First-principles data

We ran DFT (r2SCAN) on SrCaHfBiO₆ in Cm (remark: doubtful: the average over energy may be far from the value at the Fermi level itself, and can even change the other way) and found that its density of states within about 0.4 eV of the Fermi energy is 0.213 states/eV per atom.
We ran DFT (r2SCAN) on tin incorporated on the mercury sublattice in Ag₃Hg in Pm3̄m (sublattice concentration 1/8) and found that its lattice constant a is 4.193 angstrom, its avg. dopant–NN distance (12 neighbors) is 2.968 angstrom and its ΔV/V (per-atom volumes) is 0.559 %.
When a neutral missing sulfur atom (site 4 of 8) in Cd₃Hg₄ZnS₈ in Pm (supercell size: 32 atoms) is calculated with hybrid DFT (HSE06), the calculated maximum gap around the Fermi energy is 1.857 eV and the calculated gap between the highest occupied and lowest unoccupied levels is 1.857 eV.
When Nb₄C₂SiGe (112̄0) in P6̄m2 (8.0 Å thick film) is calculated with DFT-PBEsol, the electron work function is 4.03 eV.